Computed values

Crystal, System, Method, Remark, Result
V_As–N complex near the interface of Al2O3 with Ga-terminated GaAs(001), "1.7 Å into the GaAs from interface 1, the upper cation-terminated (001) face of GaAs against Al2O3", r2SCAN, one site in one model; one charge is only metastable; the same calculation in HSE06 missed its lab check, energy of the 0/-1 transition level relative to the valence-band edge of GaAs 0.94 eV
interstitial hydrogen near the interface of a HfO2 layer on Ga-terminated GaAs(001), "0.1 Å into the GaAs from interface 2, the lower cation-terminated (001) face of GaAs against HfO2, bonded to 1 O at charge +1, bonded to 1 Ga + 1 Hf at charge -1", HSE06, "one site in one model; a metastable level; the H stays a proton, with its electrons on the stack's own atoms; this method missed its lab check", "energy of the +1/0 transition level relative to the valence-band edge of GaAs 1.18 eV; thermodynamic transition level (+1/0), energy below the conduction band edge of GaAs 0.07 eV; (+1/0) charge transition level above the a-HfO2 VBM 3.38 eV; trap depth below the conduction band of amorphous HfO2, +1/0 transition 2.17 eV; energy of the 0/-1 transition level relative to the valence-band edge of GaAs 0.90 eV; thermodynamic transition level (0/-1), energy below the conduction band edge of GaAs 0.34 eV"
near-interface H_i at the GaAs(001)/pseudomorphic Al0.25Ga0.75As interface, "5.7 Å into the GaAs from interface 1, bonded to 1 As + 1 Ga at charge +1, bonded to 1 Ga at charge -1", r2SCAN, one site in one model; one charge is only metastable; the same calculation in HSE06 missed its lab check, energy of the +1/0 transition level relative to the valence-band edge of GaAs 0.96 eV